LiGe3N4 (#41) by Meep, on r²SCAN+rVV10 with the gap of HSE06 => wire-grid extinction ratio at 193 nm 32.1 dB, wire-grid transmittance at 193 nm 24 %
VSbO4 (#141) by r²SCAN+rVV10 => energy of formation -2.03 eV per atom
Ag3Cu8AuO6 (C2/m), temperature: 600, bands: hse06, doping: 19 by Boltzmann transport with scattering in proportion to the density of states (r²SCAN's bands fitted to HSE06's, with spin-orbit coupling) => Seebeck coefficient with 10¹⁹ electrons per cm³ at 600 K, with scattering in proportion to the density of states -383 μV/K, Seebeck coefficient with 10¹⁹ holes per cm³ at 600 K, with scattering in proportion to the density of states 308 μV/K
PtGe2 (Pnnm) by r²SCAN, from the Fermi surface => mean plasma frequency 4.30 eV
Gd3LuGe4O14 (#166) by r²SCAN, with HSE06's ε∞ => highest vibration at Γ, with the longitudinal shift 742 cm⁻¹
LiCaPO4 (#159) by DD-r²SCANH => excess of the least direct gap over the band gap by DD-r2SCANH 0.00 eV
Sn4TeSe7 (R3m) by DFT-r2SCAN => bulk modulus 36 GPa
DyGaI3Br (#14) by r²SCAN+rVV10 => density 4.86 g/cm³, energy above competing phases 60 meV/atom
BaPb14Ti16SnO48 (#99) by a switching path (energies and Berry phases in r²SCAN) => ideal switching field 5.1 MV/cm
LiBO2 (Pnma), (011) surface by DFT-r2SCAN => ionization potential 6.52 eV
MgTiF6 (#148) by DFT-r2SCAN => net moment 0.00 μB per atom
GaSi2Se (#164) by r²SCAN+rVV10 => lattice thermal conductivity along a at 300 K by the Boltzmann equation in r2SCAN 37.24 W/(m K), lattice thermal conductivity along b at 300 K by the Boltzmann equation in r2SCAN 37.24 W/(m K), lattice thermal conductivity along c at 300 K by the Boltzmann equation in r2SCAN 1.85 W/(m K), free path beyond which half of the heat is carried at 300 K by the Boltzmann equation in r2SCAN 157.5 nm, mean lattice thermal conductivity with one isotope of each element at 300 K by the Boltzmann equation in r2SCAN 27.63 W/(m K), share of the heat-carrying phonons' scattering that is by four-phonon collisions at 300 K by the Boltzmann equation in r2SCAN 7.8 %
Cu(CO)(HF)(BF4) (#11), (100) facet by r²SCAN+U+rVV10 => surface energy 0.09 J/m²
Rb4O (211) surface (#139) by r²SCAN+rVV10 => surface energy 0.15 J/m²
Fe2SiO4 (#62), temperature: 300 by Boltzmann equation in the hybrid HSE06 => mean width of the phonons, as a share of their frequency, in HSE06 at 300 K 3.2 %, share of the lattice thermal conductivity that is tunnelling between modes in HSE06 at 300 K 15 %
NaTmZnS3 (#160) by DFT-HSE06 (remark: 4f levels left out) => calculated least direct gap 3.67 eV, calculated band gap with spin-orbit coupling 3.11 eV
ZnV4S8 (#216) by DFT-r2SCAN => largest atomic moment 1.38 μB, magnetisation 0.30 T, lead of parallel spins over the best other order 10 meV per magnetic atom
rock-salt MgSe (#225) by DFT-r2SCAN => volume 20.5 Å³ per atom
TlTaWO6 (#46) by DFT-r2SCAN => energy of formation -2.46 eV per atom
Cu4MgNiGa2S8 (#119), wavelength: 555, thickness: 200 by r²SCAN, for the best-conducting or the mean polarisation => energy of the lowest plasmon for the best-conducting or the mean polarisation 1.66 eV
HfMo2O5 (#63) by r²SCAN+U => volume 13.6 Å³ per atom
Mg2Hg2Te3I2 (#119) by r²SCAN+rVV10 => bulk modulus 22 GPa
Bi2MnO4 (#14) by r²SCAN+U => Debye mean of the sound speeds 1.66 km/s, highest sound speed in any direction 3.89 km/s, lowest sound speed in any direction 0.84 km/s, acoustic impedance of a polycrystal 21.9 MRayl, least lattice thermal conductivity at 300 K by Cahill's model 0.50 W/(m K)
BaCu3O4 (#65), temperature: 300 by r²SCAN+U => share of the heat-carrying phonons' scattering that is by four-phonon collisions at 300 K by the Boltzmann equation in r2SCAN+U 8.1 %, free path beyond which half of the heat is carried at 300 K by the Boltzmann equation in r2SCAN+U 9.1 nm